r²SCAN+SOC gives a (11-20)-oriented surface of MgGa (space group No. 187) (9.5 Å thin film) a surface energy per unit area of 0.7 J m-2.
PBEsol+DMFT gives a (001)-oriented surface of FePd3Cu (space group No. 63) (3.9 Å thin film) a largest local d moment surviving at long times in the paramagnet of 3.018 μB and a largest equal-time local magnetic moment of any d shell of 3.106 μB.
TM gives TiZnGa (space group No. 187) a DOS within ~0.2 eV of E_F of 0.423 states/eV per atom and an avg. Fermi velocity v_F of 3.551 10⁵ m/s.
DFT-HSE06 gives a (001)-oriented surface of cubic Zr2C (9.3 Å thin film) (remark: doubtful) a theoretical E_g^dir of 0.290 eV.
DFT-HSE06 gives a neutral Al interstitial in Y2ScNiCu2Al3 (space group Amm2) (36-atom cell, from the pure elements) (remark: doubtful: it includes the strain energy of another functional's geometry) a ΔE_f of 1.1 eV.
PET-MAD-S 1.6+D3(BJ) (machine-learned potential) predicts that Sb3AsSe8 (space group No. 8) has a maximum phonon frequency at Γ (simulation cell) of 265.0 cm⁻¹ and a mixing enthalpy with respect to C2/m AsSe2 and C2/m SbSe2 of 4.717 meV atom⁻¹.
DFT (LDA) gives a (10-11)-oriented film of MgB2 (~11 Å thick, outermost Mg replaced by Au) a DOS within ~0.2 eV of E_F of 0.175 states/eV per atom.
vdW-DF-cx predicts that a mercury dopant on a zinc site (site 4 of 4) in Ir3Zn7 (space group No. 2) (1 out of 21) has a DOS within ~0.4 eV of E_F of 0.305 states/eV per atom.